Computed values

Crystal; Symmetry; Method; Result
SrIn₂Ga; P4/nmm; r²SCAN; "indium 5s occupation number per atom 1.3; band center ε_5s − EF of occupied In states -5.30 eV; indium 5p occupation number per atom 2.1; band center ε_5p − EF of occupied In states -2.84 eV; gallium 4s occupation number per atom 1.2; band center ε_4s − EF of occupied Ga states -6.44 eV"
Li₂PuO₄; Pnma; r²SCAN+U; formation energy from the elements -2.52 eV atom⁻¹
Y₄GaC₂Bi; P6̄m2; r²SCAN; "color coordinate L* 75; CIE 1976 a* coordinate 1; colour coordinate b* 10; C* 10"
NiRhPtGa; I4̄m2; r²SCAN; D_calc 13.2 g/cm^3
RhIrZn2; Fm-3m; r²SCAN; density of states at the Fermi energy 0.58 per eV per atom
LaScZn₂; P4/mmm; r²SCAN; "zinc 3d occupation number per atom 9.9; band center ε_3d − EF of occupied Zn states -7.17 eV"
Ti2WO6; C2/m; r²SCAN+U; net spin moment 0.22 Bohr magnetons per atom
Ti₅AgSb₃; P6₃/mcm; r²SCAN; "bare plasma frequency ωpl 1.98 eV; RMS Fermi velocity 2.19 ×10⁵ m/s; product of electrical resistivity ρ and carrier mean free path λ 30.2 ×10⁻¹⁶ Ω m²; minimum unscreened plasma frequency 1.71 eV; ωp,max 2.44 eV; ρ0λ along the best axis 21.5 ×10⁻¹⁶ Ω m²"
KAcPo2; R-3m; r²SCAN+rVV10; formation energy from the elements -1.50 eV atom⁻¹
YBCO6.5; Fmmm; r²SCAN shifted to the HSE06 gap; "static index of refraction (electronic only) 2.43; ε∞ 5.92; refractive index n (λ = 589 nm) 2.78; long-wavelength birefringence 0.693; Δn at 589 nm 1.162; energy at which direct absorption first reaches 1 per micrometre 2.63 eV"
Pt2Cu3Zn; P21/m; r²SCAN; "color coordinate L* 82; CIE 1976 a* coordinate 2; colour coordinate b* 6; C* 6"
Y₂Ir; Pnma; r²SCAN; "orbital-resolved DOS at EF for Y 4d (eV⁻¹ per Y atom) 1.11; orbital-resolved DOS at EF for Ir 5d (eV⁻¹ per Ir atom) 0.24"
CoThF₆; R3̄; r²SCAN+U; net spin moment 0.38 Bohr magnetons per atom
Cs2SnOS2; C2/m; HSE; theoretical bandgap energy 3.50 eV
BaAg₂Al₅; Immm; r²SCAN; ρλ along the worst axis 24.9 ×10⁻¹⁶ Ω m²
cobalt tetraborate; Cmcm; r²SCAN+U; "average QTAIM atomic volume of Co 9.6 Å³; average QTAIM atomic volume of B 1.2 Å³; average QTAIM atomic volume of O 10.9 Å³"
Ta₂Mo₃; I4/mmm; r²SCAN; density of states at the Fermi energy including spin-orbit interaction 0.55 per eV per atom
Rb₂ZrS₄; Pbca; r²SCAN+rVV10 shifted to the HSE06 gap; "index of refraction along a at a wavelength of 589 nm 2.47; refractive index n along [010] at λ = 589 nm 2.32; c-axis refractive index at 589 nm 2.24"
LaRuGa; Pnma; r²SCAN; "lanthanum 5d occupation number per atom 2.2; band center ε_5d − EF of occupied La states -2.37 eV; lanthanum 4f occupation number per atom 0.2; band center ε_4f − EF of occupied La states -1.40 eV; ruthenium 4d occupation number per atom 7.5; band center ε_4d − EF of occupied Ru states -1.73 eV"
K₂Na₂HgAs₂; R3̄m; r²SCAN+rVV10; "energy above the convex hull 28 meV atom⁻¹; E_coh per atom 2.06 eV atom⁻¹; D_calc 3.44 g/cm^3; spin-orbit-corrected formation energy per atom -0.505 eV atom⁻¹"
AuAlSe2; Ibam; r²SCAN + spin-orbit coupling; "spin splitting of the valence band 0.00 meV; valence-band linear Rashba/Dresselhaus spin-splitting coefficient 0.00 eV Å; conduction-electron spin splitting 0.00 meV; spin-splitting coefficient αCB 0.00 eV Å"
YCo₂GeSi; I4mm; r²SCAN; "electric field gradient Vzz at Y -2.23 ×10²¹ V/m²; Y-site field-gradient asymmetry parameter 0.00; electric field gradient Vzz at Co -3.62 ×10²¹ V/m²; Co-site field-gradient asymmetry parameter 0.27; size of the Co NMR quadrupolar coupling CQ 36.8 MHz; Co NQR frequency ν_NQR (highest line) 7.82 MHz"
C₁₅H₂₀Cl₂NRh; P2₁/m; r²SCAN+rVV10; average electron effective mass 4.10 mₑ
Ni₅SnS₂; I4/mmm; r²SCAN+rVV10; net spin moment 0.00 Bohr magnetons per atom
CaP₁₅; P1̄; r²SCAN+rVV10; "shear modulus G 20.6 GPa; tensile modulus 51.1 GPa; lateral contraction ratio ν 0.24; D_calc 2.56 g/cm^3; inverse volume compressibility 25.3 GPa; elastic anisotropy (universal index) 4.2"
Rb₂ThO₃; C2/m; r²SCAN; "electron DOS effective mass 0.49 mₑ; effective DOS Nc (T = 300 K) 8.6e+18 cm^-3; E_CB2 − E_CB1 1.33 eV; hole effective mass 3.9 mₑ; m*_DOS,h 8.3 mₑ; effective density of states in the valence band at 300 K 6e+20 cm^-3"
Ge4SeS3; Pm; GW (G₀W₀@r²SCAN); theoretical bandgap energy 1.28 eV
Zn₂Te₂O₇; P1; r²SCAN; "C45 -11.7 GPa; C46 -5.5 GPa; C56 0.6 GPa"
ScCrAsO6; P42nm; HSE; theoretical direct gap Eg^dir 1.64 eV
SrZrN₂; I4̄2d; r²SCAN shifted to the HSE06 gap; "static index of refraction (electronic only) 2.38; ε∞ 5.67; refractive index n (λ = 589 nm) 2.51; long-wavelength birefringence 0.073; Δn at 589 nm 0.077; constringence 15"
TeSO₅; P1̄; r²SCAN+rVV10 shifted to the HSE06 gap; "static index of refraction (electronic only) 1.89; ε∞ 3.56; refractive index n (λ = 589 nm) 1.93; long-wavelength birefringence 0.116; Δn at 589 nm 0.125; constringence 33"
ScUSe₄; P2/m; r²SCAN+rVV10; "m*e (∥ layers) 3.2 mₑ; electron DOS effective mass 6.2 mₑ; effective DOS Nc (T = 300 K) 3.9e+20 cm^-3; ΔE to next CB (same spin) 0.09 eV; hole effective mass 1.2 mₑ; in-plane hole effective mass 0.93 mₑ"